First-principles data

ordered Ga$_{0.2}$Al$_{0.8}$As$_{0.8}$Sb$_{0.2}$ [R3m, #160], under biaxial strain of -2.4% in the (0001) plane, other dimensions fixed | GFN1-xTB (tight binding) | total energy per atom referenced to zero strain: 12.83 meV per atom | avg. in-plane stress (+ = tension): -4.080 GPa